ZnBe3Se4 (Cm) by HSE06 → calculated E$_{g}$^dir 3.67 eV